Calculated properties

According to r2SCAN-D4//ωB97X-D3(BJ), the gas-phase dissociative ionization e⁻ + Zr(NMe2)3(SMe) → Zr(NMe2)3 + SMe⁺ (rearranged) + 2 e⁻ (remark: not checked against measurements) has a thermochemical threshold at 0 K of 11.70 eV.
According to PBE0-D3(BJ)//ωB97X-D3(BJ), the gas-phase EI fragmentation pathway Mn(SiH3)(CO)4 + e⁻ → [Mn(CO)4]⁺ + SiH3 + 2e⁻ (remark: not checked against measurements; a ground state's spin is unsure) has a thermochemical threshold at 0 K of 9.48 eV.
At the CCSD(T)//ωB97X-D3(BJ) level, the gas-phase dissociative electron attachment e⁻ + Sb(SiMe3)Cl2 → SbCl2⁻ + SiMe3 (remark: not checked against measurements; a ground state's spin is unsure) shows a thermochemical threshold at 0 K of 0.65 eV.
According to B2GP-PLYP-D3(BJ)//ωB97X-D3(BJ), the gas-phase dissociative electron attachment e⁻ + La(NH2)(OiPr)2 → La(NH2)(OiPr) + OiPr⁻ (remark: not checked against measurements) has a thermochemical threshold at 0 K of 3.00 eV.
At the CCSD(T)//ωB97X-D3(BJ) level, the gas-phase dissociative electron attachment e⁻ + GaCl3(SMe2) → GaCl2(SMe2) + Cl⁻ (remark: not checked against measurements) shows a thermochemical threshold at 0 K of 0.92 eV.
At the B2GP-PLYP-D3(BJ)//ωB97X-D3(BJ) level, the gas-phase dissociative ionization e⁻ + Cr(C2Me2)(CO)4 → Cr(CO)4 + MeC≡CMe⁺ + 2 e⁻ (C2Me2: 2-butyne) (remark: not checked against measurements) shows a thermochemical threshold at 0 K of 11.56 eV.
At the r2SCAN-D4//ωB97X-D3(BJ) level, the gas-phase dissociative electron attachment e⁻ + GaCl2(hmds) → GaCl(hmds)⁻ + Cl (hmds: bis(trimethylsilyl)amido) (remark: not checked against measurements) shows a thermochemical threshold at 0 K of 1.78 eV.
At the CCSD(T)//ωB97X-D3(BJ) level, the gas-phase dissociative electron attachment e⁻ + VCp(OH) → VCp⁻ + OH (remark: not checked against measurements; a ground state's spin is unsure) shows a thermochemical threshold at 0 K of 5.23 eV.
According to ωB97M-V//ωB97X-D3(BJ), Mn(SiH3)(CO)4⁻ formation through loss of neutral CO in DEA to gaseous Mn(SiH3)(CO)5 (remark: not checked against measurements) has a thermochemical threshold at 0 K of -0.59 eV.
At the CCSD(T)//ωB97X-D3(BJ) level, the gas-phase ion-pair formation e⁻ + AlH(NiPr2) → Al(NiPr2)⁺ + H⁻ + e⁻ (remark: not checked against measurements) shows a thermochemical threshold at 0 K of 8.53 eV.
At the PBE0-D3(BJ)//ωB97X-D3(BJ) level, the gas-phase dissociative ionization e⁻ + NiH(dmamp) → NiH + dmamp⁺ (rearranged) + 2 e⁻ (dmamp: 1-dimethylamino-2-methyl-2-propoxo) (remark: not checked against measurements) shows a thermochemical threshold at 0 K of 8.38 eV.
According to r2SCAN-D4//ωB97X-D3(BJ), the gas-phase dissociative electron attachment e⁻ + PtCl2(tmeda) → PtCl(tmeda)⁻ (rearranged) + Cl (tmeda: tetramethylethylenediamine) (remark: not checked against measurements) has a thermochemical threshold at 0 K of 3.08 eV.
According to CCSD(T)//ωB97X-D3(BJ), the gas-phase dissociative electron capture by Sn(allyl)Cl3 to the SnCl3⁻ anion + allyl radical (remark: not checked against measurements) has a thermochemical threshold at 0 K of -1.79 eV.
According to CCSD(T)//ωB97X-D3(BJ), the ionizing collision of an electron with a free NbF3Cl2 molecule producing NbF2Cl2 + F⁺ + 2e (remark: not checked against measurements) has a thermochemical threshold at 0 K of 22.23 eV.
According to ωB97M-V//ωB97X-D3(BJ), the gas-phase dissociative ionization e⁻ + RhCp(vtms) → Rh(vtms) + Cp⁺ + 2 e⁻ (vtms: vinyltrimethylsilane) (remark: not checked against measurements) has a thermochemical threshold at 0 K of 11.80 eV.
According to B2GP-PLYP-D3(BJ)//ωB97X-D3(BJ), the gas-phase EI fragmentation pathway Cr(C6H6)(CO)3 + e⁻ → [Cr(CO)3]⁺ + C6H6 + 2e⁻ (remark: not checked against measurements) has a thermochemical threshold at 0 K of 10.31 eV.
At the CCSD(T)//ωB97X-D3(BJ) level, the gas-phase dissociative ionization e⁻ + TeMe(NHtBu) → Te(NHtBu)⁺ + CH3 + 2 e⁻ (remark: not checked against measurements; a ground state's spin is unsure) shows a thermochemical threshold at 0 K of 9.55 eV.
According to r2SCAN-D4//ωB97X-D3(BJ), the gas-phase dissociative electron attachment e⁻ + MgCpPh → MgCp⁻ + Ph (remark: not checked against measurements) has a thermochemical threshold at 0 K of 2.11 eV.
According to r2SCAN-D4//ωB97X-D3(BJ), the gas-phase dissociative ionization e⁻ + La(allyl)3 → La(allyl)2 + allyl⁺ + 2 e⁻ (remark: not checked against measurements) has a thermochemical threshold at 0 K of 11.03 eV.
According to PBE0-D3(BJ)//ωB97X-D3(BJ), the gas-phase dissociative ionization e⁻ + Mo(C2Me2)(CO)5 → Mo(CO)5⁺ + MeC≡CMe + 2 e⁻ (C2Me2: 2-butyne) (remark: not checked against measurements) has a thermochemical threshold at 0 K of 9.40 eV.
According to CCSD(T)//ωB97X-D3(BJ), the gas-phase dissociative ionization e⁻ + TiCp(NMe2) → TiCp⁺ + NMe2 + 2 e⁻ (remark: not checked against measurements) has a thermochemical threshold at 0 K of 9.42 eV.
At the ωB97M-V//ωB97X-D3(BJ) level, the gas-phase dissociative electron attachment e⁻ + Y(NMe2)2(OH) → Y(NMe2)(OH) + NMe2⁻ (remark: not checked against measurements) shows a thermochemical threshold at 0 K of 3.07 eV.
According to PBE0-D3(BJ)//ωB97X-D3(BJ), the gas-phase dissociative ionization e⁻ + Zr(OMe)4(SMe2) → Zr(OMe)3(SMe2)⁺ + OCH3 + 2 e⁻ (remark: not checked against measurements) has a thermochemical threshold at 0 K of 8.92 eV.
At the CCSD(T)//ωB97X-D3(BJ) level, the gas-phase dissociative electron attachment e⁻ + NiCl2(NHMe2) → NiCl2⁻ + HNMe2 (remark: not checked against measurements) shows a thermochemical threshold at 0 K of -1.47 eV.